- InGaZnO4 with an amorphous structure, Ga atom (bonded to 5 O; 3.52 Å from the defect) at an O vacancy holding one H (charge +1; as H on metal; the missing O was bonded to 3 In and 1 Ga; nearest metals In at 2.2 Å, Ga at 2.3 Å, In at 2.3 Å, In at 2.7 Å and Ga at 3.6 Å): DFT-r2SCAN (remark: not checked against measurements; a learned potential made the glass; without the cell's charged background, about 0.2 eV higher per unit of positive charge; with the core hole its sign may differ) initial-state Ga 1s binding-energy shift (relative to its element's mean in the defect-free film) 0.40 eV, initial-state Ga 1s binding-energy shift (relative to the same atom without the defect) -0.07 eV
- amorphous 1:3:2 indium-gallium-zinc oxide, Ga atom (bonded to 5 O; to 4 O without the defect; 3.48 Å from the defect) at interstitial H (charge +1; as a hydroxyl; nearest metals Zn at 2.5 Å, In at 2.5 Å, Ga at 2.5 Å, Zn at 2.6 Å and In at 2.7 Å): DFT-r2SCAN (remark: not checked against measurements; a learned potential made the glass; without the cell's charged background, about 0.2 eV higher per unit of positive charge; with the core hole its sign may differ) initial-state Ga 1s binding-energy shift (relative to its element's mean in the defect-free film) 0.13 eV, initial-state Ga 1s binding-energy shift (relative to the same atom without the defect) -0.20 eV